At the LDA level, Ga3Al3PAs5 (Pm) shows a calculated largest energy gap near the Fermi level of 1.169 eV and a calculated HOMO-LUMO gap of 1.169 eV. According to r2SCAN, BeCdGe2As4 (I-4) has a calculated largest energy gap near the Fermi level of 0.641 eV and a calculated HOMO-LUMO gap of 0.641 eV.